Calculated properties

Cd₂AsI (R3m, #160) was studied in PBEsol, where its enthalpy of formation equals -0.26 eV per atom. Within r2SCAN, N-site O (ON) (next to 4 Hf, 1 Ti and 1 Zr) in Hf₂ZrTiN₄ (Cmmm, #65) (25% O) is found to have an electronic DOS in a window of about ±0.4 eV centered on the Fermi energy of 0.357 states/eV per atom. Within PBE, β-Sn₃N₄ is found to have an a-axis lattice constant of 8.940 Å and a lattice parameter c of 3.470 Å. Within HSE06, a (0001) film of Lu2O3 (about 12 Å thick) is found to have an IP of 7.68 eV. A neutral vacant Al site (VAl) (site 1 of 3) in Ga₄Al₃As₇ (Cm, #8) (28-atom cell) was studied in LDA, where its theoretical maximum gap around the Fermi energy equals 0.783 eV and its theoretical energy separation between the highest filled and lowest empty states equals 0.000 eV. Within PBE, AgCrSe2 (R3m) is found to have a maximum spin magnetic moment on a single atom of 2.799 μ_B. Experimentally, it has an ordered moment of 2.55 μB (for Cr, powder neutron diffraction). GaP was studied in SCAN (remark: doubtful: it includes the strain energy of another functional's geometry), where its enthalpy of formation equals -0.45 eV per atom. Experiment gives it a formation enthalpy of -102 kJ/mol, or -0.529 eV/atom (cubic). Within PET-OMat-S+D3(BJ) (machine-learned potential), Mg₂ZnCl₆ (C2/m, #12) is found to have a mean atomic volume of 21.8 Å³ per atom. Within PET-OMat-S (machine-learned potential), PdNiSi₂ (P2₁, #4) is found to have a mean atomic volume of 13.0 Å³ per atom. Cd₅MgS₅Se (P31m, #157) was studied in CHGNet 0.3.0 (machine-learned potential), where its mean atomic volume equals 26.3 Å³ per atom. InAl₂GaO₆ (R3, #146) was studied in SCAN, where its effective mass of electrons equals 0.31 m0. Within PBE, Zr-site Sc (ScZr) (site 1 of 2) in a sheet of HfZr₂TaS₈ (1 in 4) is found to have an electronic DOS in a window of about ±0.4 eV centered on the Fermi energy of 0.190 states/eV per atom. Within PBEsol, NiAs-type ZrTe (P6₃/mmc, #194) is found to have an electronic DOS in a window of about ±0.4 eV centered on the Fermi energy of 0.463 states/eV per atom. Within PBE, the (100) NbNiAl₂ surface (I-4m2, #119) (7.5 Å film) is found to have an electronic DOS in a window of about ±0.2 eV centered on the Fermi energy of 0.895 states/eV per atom. Te substituting for Sb (site 3 of 4) in In5AsSb4 (R3m) (8.33% Te) was studied in PBE, where its a-axis lattice constant equals 4.657 Å, its lattice parameter c equals 56.80 Å, its avg. dopant–NN distance (4 neighbors) equals 2.981 Å and its relative variation of the volume per atom equals 1.241 %. Within HSE06@PBE, MgHfTa₂O₈ (C2, #5) is found to have a theoretical maximum gap around the Fermi energy of 5.734 eV and a theoretical energy separation between the highest filled and lowest empty states of 5.734 eV. Within PET-MAD-S 1.6 (machine-learned potential), HfZrSe₂Te₂ (Pm, #6) (remark: doubtful: it includes the strain energy of another functional's geometry) is found to have an enthalpy of formation of -1.28 eV per atom. TlBiSe₂ (R-3m, #166) (under +2% of biaxial strain in the (0001) plane (on the ordered crystal's own axes)) was studied in HSE06, where its theoretical maximum gap around the Fermi energy equals 0.484 eV and its theoretical energy separation between the highest filled and lowest empty states equals 0.484 eV. Within PBEsol, the (0001) CoNi₂ surface (P-3m1, #164) (18.0 Å film) is found to have a workfunction of 5.01 eV. Si-site Ga (GaSi) in Mo₅B₂Si (Fmmm, #69) (1 in 4) was studied in LDA (remark: doubtful: it includes the strain energy of another functional's geometry), where its ΔE_sub equals 0.84 eV. the (11-20) RbKCl₂ surface (R-3m, #166) (11.3 Å film) was studied in PBE0@PBE, where its theoretical Eg equals 6.32 eV. the (110) CSi₂ surface (Imma, #74) (3.8 Å film) was studied in PBE, where its workfunction equals 4.76 eV. WNbGeSi3 (Pm) was studied in PET-MAD-S 1.6 (machine-learned potential), where its enthalpy of formation equals -0.29 eV per atom. Within PBE, TaNbO₅ (P1, #1) (remark: doubtful: it includes the strain energy of another functional's geometry) is found to have an alloy formation enthalpy from the Cm parent compounds Ta₂O₅ and Nb₂O₅ of 5.272 meV/atom.